First-principles data

hydroxylated α-cristobalite SiO2(101) surface with a single-silanol density of 4.9 OH/nm², etch step (*O)3Si(OH) + HF(g) + H2O(g) → (*O)3SiF + H2O(g) + H2O(g) (HF replacing OH, with H2O as the proton's relay), 1.63 nm² cell by RPBE//r2SCAN+rVV10 (remark: r2SCAN+rVV10 missed its lab check on barriers; a lower path may exist) -> activation barrier (from the adsorbed state) 1.11 eV, transition-state energy (relative to the separated reactants) 0.40 eV, reverse barrier (from the adsorbed products) 1.36 eV, overall barrier (largest rise from any state to a later one, desorption included) 1.11 eV
clean Ti(0001), reaction Ti(NMe2)4 → Ti(NMe2)3* + NMe2* (dissociative adsorption), 1.19 nm² cell by rev-vdW-DF2//r2SCAN+rVV10 (remark: r2SCAN+rVV10 missed its lab check on barriers; a higher saddle may lie on the way; its electronic state is in doubt; r2SCAN+rVV10's magnetism here may be an artefact; the saddle covers only a later part of the step) -> activation barrier (from the start of the path) 0.01 eV, transition-state energy (relative to the separated reactants) -2.75 eV, overall barrier (largest rise from any state to a later one) 0.02 eV
Si(100)-(2×1), with one Cl on each dimer atom, etch step (*Si)2SiCl2 + Br(g) → (*Si)SiBrCl2 + *Si• (Br• breaking the Si-Si back bond; once the site has reacted with 1 Cl2), 1.18 nm² cell by HSE06-D3(BJ)//r2SCAN+rVV10 with a ωB97M-V cluster correction (remark: r2SCAN+rVV10 missed its lab check on barriers; includes the strain of a crowded layer; semilocal DFT tends to lower or remove radicals' barriers; the path was followed in a higher electronic state) -> activation barrier (from the adsorbed state) 0.27 eV, reverse barrier 1.85 eV
adsorbate-free m-ZrO2(001), etch step SF6(g) → F (on 2 Zr) + SF5 (on 1 O and 1 Zr) (SF6 breaking its S-F bond), 1.07 nm² cell by rev-vdW-DF2//r2SCAN+rVV10 (remark: not checked against measurements; a lower path may exist; the surface is metastable, as it has a lower form) -> activation barrier (from the adsorbed state) 0.90 eV, transition-state energy (relative to the separated reactants) 0.65 eV, reverse barrier 3.51 eV, overall barrier (largest rise from any state to a later one) 0.90 eV
Ge(100)-2×1 with both atoms of every dimer capped by a single H, reaction Ge-H* + WF6 → Ge-F* + WHF5 (ligand's swap with surface hydrogen), 1.28 nm² cell by HSE06-D3(BJ)//r2SCAN+rVV10 with a ωB97M-V cluster correction (remark: not checked against measurements; a higher saddle may lie on the way) -> activation barrier (from the adsorbed state) 1.04 eV, transition-state energy (relative to the separated reactants) 0.65 eV, reverse barrier (from the adsorbed products) 0.43 eV, overall barrier (largest rise from any state to a later one, desorption included) 1.55 eV
TiN(100) surface without adsorbates, reaction Si(OEt)4 → Si(OEt)3* + OEt* (dissociative adsorption), 1.16 nm² cell by rev-vdW-DF2//r2SCAN+rVV10 (remark: r2SCAN+rVV10 missed its lab check on barriers; a higher saddle may lie on the way; crowded by its periodic images) -> activation barrier (from the adsorbed state) 1.23 eV, transition-state energy (relative to the separated reactants) -1.05 eV, reverse barrier 0.61 eV, overall barrier (largest rise from any state to a later one) 1.23 eV
OH-covered bixbyite In2O3(111), bridging OH site density 3.4 per nm², reaction O-H* + SnI4 → O-SnI3* + HI (first ligand exchange), 1.78 nm² cell by RPBE//r2SCAN+rVV10 (remark: r2SCAN+rVV10 missed its lab check on barriers; a lower path may exist; the saddle may be that of another motion) -> activation barrier (from the adsorbed state) 1.24 eV, transition-state energy (relative to the separated reactants) 1.61 eV, reverse barrier (largest rise from a minimum to a saddle) 0.14 eV, overall barrier (largest rise from any state to a later one, desorption included) 1.61 eV
bare amorphous HfO2, etch step SF6(g) → F (on 1 Hf) + SF5 (on 1 Hf and 1 O) (SF6 breaking its S-F bond), 1.19 nm² cell by r2SCAN+rVV10 (remark: not checked against measurements; a lower path may exist; one patch of a glass that a learned potential made) -> activation barrier (from the adsorbed state) 1.41 eV, transition-state energy (relative to the separated reactants) 0.83 eV, reverse barrier 2.89 eV, overall barrier (largest rise from any state to a later one) 1.41 eV
amorphous Si2N2O with surface concentrations [NH2] = 1.7 nm⁻², [OH] = 3.4 nm⁻² and [NH] = 3.4 nm⁻², etch step (*NH)2(*O)Si(OH) + HF(g) + HF(g) → (*NH)2SiF(OH) + *OH + HF(g) (HF breaking the Si-O back bond, with a second HF as the proton's relay), at the Si that starts bonded to O at 1.62, O at 1.66, N at 1.70 and N at 1.73 Å, whose 1.66 Å bond breaks, 1.18 nm² cell by RPBE//r2SCAN+rVV10 (remark: r2SCAN+rVV10 missed its lab check on barriers; a higher saddle may lie on the way; a lower path may exist; its edge-sharing tetrahedra may be unusually reactive; one patch of a glass that a learned potential made; one site of one small amorphous model; the surface is metastable, as it has a lower form) -> activation barrier (from the adsorbed state) 2.99 eV, transition-state energy (relative to the separated reactants) 1.86 eV, reverse barrier (from the adsorbed products) 2.47 eV
clean wurtzite ZnO(10-10) surface, ligand transfer O* + SOF2 → O-SOF* + F*, which hands F to a top Zn atom (originally bonded to 3 O), 1.34 nm² cell by r2SCAN+rVV10 (remark: not checked against measurements) -> activation barrier (from the adsorbed state) 0.43 eV, transition-state energy (relative to the separated reactants) -0.53 eV, reverse barrier 1.68 eV
bare β-Si3N4(0001), etch step *NH2 + *NH → *N + NH3(g) (NH3 forming from NH2 and a neighbouring NH; once the site has reacted with 3 HBr), 1.50 nm² cell by RPBE//r2SCAN+rVV10 (remark: not checked against measurements; the initial surface may have a lower form; the surface is metastable, as it has a lower form) -> activation barrier 1.09 eV, reverse barrier (from the adsorbed products) 1.35 eV, overall barrier (largest rise from any state to a later one, desorption included) 1.09 eV
otherwise H-covered Al0.5Ga0.5N(0001) surface, reaction NH2* + H* → NH3(g) (recombinative desorption) at two neighbouring top atoms (Ga-NH2 and Ga-H), H on three top atoms in four, 1.02 nm² cell by r2SCAN+rVV10 (remark: this method missed its lab check on barriers; one random arrangement of the alloy; the surface rearranged as it relaxed) -> activation barrier (from the start of the path) 1.87 eV, reverse barrier (from the adsorbed products) 0.49 eV, overall barrier (largest rise from any state to a later one, desorption included) 3.21 eV
otherwise clean GaAs(110), reaction AsH3(g) + Cl* → AsH2* + HCl(g) (exchange with a surface group; the molecule's H atom bonds to the surface group's Cl atom, and the rest of the molecule stays on the surface) at a surface Ga atom, a neighbouring As bears H, 1.35 nm² cell by RPBE//r2SCAN+rVV10 (remark: not checked against measurements; the barrier may be largely the molecule's release from another site) -> activation barrier (from the adsorbed state) 1.15 eV, transition-state energy (relative to the separated reactants) 0.98 eV, reverse barrier (from the adsorbed products) 0.11 eV, overall barrier (largest rise from any state to a later one, desorption included) 1.15 eV
diamond (111) (H-terminated apart from the reacting site), reaction B(CH3)3(g) → B(CH3)2* + CH3* (dissociative adsorption) at two neighbouring top atoms (bare C and bare C), 0.88 nm² cell by HSE06-D3(BJ)//r2SCAN+rVV10 (remark: r2SCAN+rVV10 missed its lab check on barriers; a spin crossing wasn't calculated) -> activation barrier (from the adsorbed state) 0.39 eV, reverse barrier 2.46 eV, overall barrier (largest rise from any state to a later one) 0.39 eV
clean Rh(111), reaction Cl* + AlMe2* → AlMe2Cl (ligand's removal by a reducing agent's fragment; following AlMe2Cl → AlMe2* + Cl*; the grafted Al is bonded to three Rh of the surface), 0.99 nm² cell by rev-vdW-DF2//r2SCAN+rVV10 (remark: not checked against measurements; its electronic state is in doubt; r2SCAN+rVV10's magnetism here may be an artefact) -> activation barrier 0.26 eV, reverse barrier (from the adsorbed products) 0.12 eV, overall barrier (largest rise from any state to a later one, desorption included) 2.20 eV
hydroxylated α-Al2O3(0001) surface with 15.3 nm⁻² of bridging OH, reaction O-InMe2* + H2O → O-InMe(OH)* + CH4 (co-reactant's ligand exchange; following O-H* + InMe3 → O-InMe2* + CH4; the grafted In is bonded to one O and one OH of the surface), 1.37 nm² cell by rev-vdW-DF2//r2SCAN+rVV10 (remark: r2SCAN+rVV10 missed its lab check on barriers) -> activation barrier (from the adsorbed state) 0.99 eV, transition-state energy (relative to the separated reactants) 0.30 eV, reverse barrier (from the adsorbed products) 1.25 eV